DFT results

crystal; symmetry; case; method; result
Ag3SeO4F; P-43m, no. 215; -; DFT-HSE06; formation energy -0.63 eV per atom
V2Te; I4/mmm, no. 139; -; DFT-HSE06; volume 15.5 Å³ per atom
BaCu2InS4; I222, no. 23; -; DFT-PBEsol; lowest optical phonon at the zone centre (negative if imaginary) 62.55 cm⁻¹
MnSnF6; P-1, no. 2; using the CuSnF6 cell parameters; DFT-HSE06; "mean distance to the nearest neighbour 1.976 Å; mean distance from the Mn site to its 4 nearest neighbours 2.063 Å"